First-principles data

DFT (PBE) run on orthorhombic PdNi (Pmmn, orthorhombic) (remark: without LO-TO splitting) finished: highest Γ-point phonon frequency = 230 cm⁻¹
PET-OMat-S (machine-learned potential) run on 3C-aluminium nitride finished: G_VRH = 125.4 GPa, Young's modulus E in the Hill approximation = 308.3 GPa, elastic stiffness constant C11 = 289.5 GPa, elastic stiffness constant C12 = 140.4 GPa, elastic stiffness constant C44 = 177.6 GPa, Poisson's ratio (Hill) = 0.230; vs measured: AlN (P63mc): shear modulus = 131 GPa (ceramic, average over several tests, plate impact tests), Young's modulus = 320 GPa (ceramic), Poisson's ratio = 0.25 (ceramic, hot-pressed)